K$_{5}$Ba$_{3}$Nb$_{4}$Mo$_{4}$O$_{24}$ (C2), double counting: following, bands: pbesol, kelvin: 600
functional: PBEsol+DMFT at 600 K, paramagnetic
band gap of the paramagnetic state from DMFT: 0.0 eV
DMFT mass renormalization: 1.61
electronic specific heat coefficient γ per formula unit from dynamical mean-field theory: 75.4 mJ/(mol K²)
largest long-lived local moment of the paramagnet along a single axis from dynamical mean-field theory: 0.70 μ_B
max. local √⟨m_z²⟩ (DMFT): 1.78 μ_B

Bi2Se5 (Pmmn)
functional: r²SCAN+D4
net magnetization: 0.00 μB per atom